First-principles data

Formula  Space group  Theory  Enthalpy of formation [eV per atom]
La₃Ag₂In  #123  r2SCAN  -0.39
BaAgGa₂Ge  #44  r2SCAN  -0.42
K₃TlF₄  #139  r2SCAN  -2.65
Hf4Co3Al16  P4/mmm  r2SCAN  -0.40
TaMnAl  R-3m  r2SCAN  -0.25
Ba₂Rh₃IrO₁₂  #160  r2SCAN  -1.31
CoPd3  Imm2  r2SCAN  0.03
Pd₇Pt₄Cu  #164  r2SCAN  -0.04
Mg₄GaSn  #12  r2SCAN  -0.08
La₆Sb₅Te  #12  r²SCAN+rVV10  -1.61
Mg2AuInS4  I-42m  r2SCAN  -1.02
ScHfNi2  Amm2  r2SCAN  -0.47
Ca₃Pd₂Sb₂  #57  r2SCAN  -1.04
C₆H₁₀N₄O₄  #2  r²SCAN+rVV10  -0.51
Tl₂CeCu₂Se₄  #12  r²SCAN+rVV10  -0.89
gallium bismuthide  #63  r²SCAN+rVV10  0.14
MgGa2Al6  C2/m  r2SCAN  0.03
ordered Cd₀.₇₅Zn₀.₂₅Cl₂  #166  r²SCAN+rVV10  -1.42
CsZn₂TlSb₂  #164  r²SCAN+rVV10  -0.27
NbVPd  #2  r2SCAN  -0.17
C₁₆H₁₄O₂  #4  r²SCAN+rVV10  -0.09
La₂YSe₃  #164  r²SCAN+rVV10  -2.20
TiFe₂Pt₉  #123  r2SCAN  -0.52
KPt₂Pb₂  #12  r2SCAN  -0.33